Simulation summary

α-cristobalite SiO₂(101) with 4.9 single Si-OH groups per nm², reaction O-H* + SiH(NMe2)3 → O-SiH(NMe2)2* + HNMe2 (first ligand exchange), 1.63 nm² supercell | r²SCAN+rVV10 | ΔZPE‡ (transition state minus adsorbed state) 0.09 eV | ΔE_ZPE of the TS with respect to the separated reactants 0.09 eV | ZPE correction to the adsorption energy of the unreacted adsorbed state 0.00 eV | ZPE(separated products) − ZPE(separated reactants) 0.00 eV
(100)-oriented Si₀.₅Ge₀.₅ with a 2×1 surface whose dimer atoms each carry one H, etch step (*Ge)2(*GeH)Si(OH) + H2O(g) → (*Ge)(*GeH)Si(OH)2 + *GeH (H2O breaking the Si-Ge back bond), at the Si atom initially bonded to one O (1.66 Å) and three Ge (2.39, 2.39, 2.46 Å), 2.39 Å bond cleaved, 1.22 nm² surface cell | r²SCAN+rVV10 (remark: one random arrangement of the alloy) | ΔZPE‡ (relative to the adsorbed state) -0.05 eV | ΔE_ZPE of the transition state vs. separated reactants 0.03 eV | zero-point energy correction to the adsorption energy prior to reaction 0.08 eV | vibrational zero-point correction to the product energy with respect to the infinitely separated reactants 0.01 eV
(111) surface of aluminum carrying 0.9 F per nm² on the terrace, etch step *Al + *F → AlF(g) (the Al is an adatom, and takes F from the terrace), 1.10 nm² supercell | r²SCAN+rVV10 | zero-point correction to the activation barrier -0.01 eV | ZPVE correction to the reaction energy to the isolated products -0.03 eV
otherwise clean GaAs(001)-β2(2×4), reaction PH3(g) + CH3* → PH2* + CH4(g) (exchange with a surface group; the molecule's H atom bonds to the surface group's C atom, and the rest of the molecule stays on the surface) at a surface Ga atom at the trench's edge, a neighbouring As bears H, 2.55 nm² cell | r²SCAN+rVV10 | ΔZPE‡ (transition state minus adsorbed state) -0.10 eV | ΔE_ZPE of the TS with respect to the separated reactants -0.03 eV | ZPE correction to the adsorption energy of the unreacted adsorbed state 0.07 eV | ZPE(separated products) − ZPE(separated reactants) 0.06 eV